Simulation summary

diamond cubic Si (Fd-3m), Au on Si's site next to B on Si's site, in its lowest form at each charge | DFT (r2SCAN) (remark: the spin is unsure; the pair may not be bound) | (0/-) thermodynamic transition level above the valence band edge 0.44 eV | pressure derivative of the (0/-1) level position above the valence-band maximum 11 meV/GPa | pressure coefficient of the (0/-1) transition level relative to the conduction band, as depth below the CBM -28 meV/GPa
vitreous MgSiO₃, reaction Si-O + H2 → Si-H + H-O of one molecule with one Si-O bond, one scissile bond (1.56 Å, chosen for a low TS), attacked Si center bound to 4 O, leaving-group O to 1 Si and 1 Mg at 144° to the scissile bond | r2SCAN+rVV10 (remark: a learned potential made the glass) | ΔE_ZPE (free gas + empty glass → pre-reactive complex) 0.13 eV